Simulation summary

HSE06-D3(BJ)//r2SCAN+rVV10 predicts that the reaction Si-H* + MoO2Cl2 → Si-Cl* + MoHO2Cl on Si(100)-(2×1):H with one H per dimer atom (A = 1.18 nm² per cell) (remark: r2SCAN+rVV10 missed its lab check on barriers; a lower, reacted state exists) has an activation barrier (from the adsorbed state) of 0.95 eV.